{"formula": "Cu", "sg": "Fm-3m", "case": "ordered alloy with Mn substituting for 1 of 16 Cu atoms, neutral Im-3m Cu₁₅Mn cell, [110] uniaxial tensile loading, all other stresses relaxed to zero", "xc": "r2SCAN", "ε_trans along [001] at ε_axial = +8.1% [%]": -8.0, "ε_trans along [001] at ε_axial = +8.8% [%]": -8.8, "ε_trans along [001] at ε_axial = +10% [%]": -10.7}
{"formula": "InP", "sg": "F-43m", "case": "ordered alloy with Y substituting for 1 of 8 In atoms, neutral In₇YP₈ supercell, space group F-43m, uniaxial tension along [111], all other stress components relaxed", "xc": "r2SCAN", "transverse strain perpendicular to the loading direction and to [1-10] at 1% tensile strain [%]": -0.3, "transverse strain perpendicular to the loading direction and to [1-10] at 2.5% tensile strain [%]": -0.7, "transverse strain perpendicular to the loading direction and to [1-10] at 5% tensile strain [%]": -1.3, "transverse strain perpendicular to the loading direction and to [1-10] at 7.5% tensile strain [%]": -1.8, "transverse strain perpendicular to the loading direction and to [1-10] at 10% tensile strain [%]": -2.2, "transverse strain perpendicular to the loading direction and to [1-10] at 12.5% tensile strain [%]": -2.6}
{"formula": "VAl₃", "sg": "I4/mmm", "case": "D0₂₂, ideal tension in [110], relaxed transverse and shear stresses", "xc": "r2SCAN", "ε_trans along [001] at ε_axial = +1% [%]": -0.2, "ε_trans along [001] at ε_axial = +2.5% [%]": -0.4, "ε_trans along [001] at ε_axial = +5% [%]": -0.9, "ε_trans along [001] at ε_axial = +7.5% [%]": -1.3, "ε_trans along [001] at ε_axial = +10% [%]": -1.8, "ε_trans along [001] at ε_axial = +12.5% [%]": -2.3}
{"formula": "BaF2", "sg": "Fm-3m", "case": "fluorite-type structure, in tension along [110], other stresses relaxed", "xc": "r2SCAN", "remark": "past the first instability in r2SCAN", "ε_trans along [001] at ε_axial = +32.5% [%]": -3.6}
{"formula": "CaO", "sg": "Fm-3m", "case": "in tension along [110], other stresses relaxed", "xc": "r2SCAN", "remark": "past the first instability in r2SCAN", "ε_trans along [001] at ε_axial = +32.5% [%]": -7.0, "ε_trans along [001] at ε_axial = +35% [%]": -7.4, "ε_trans along [001] at ε_axial = +37.5% [%]": -7.7}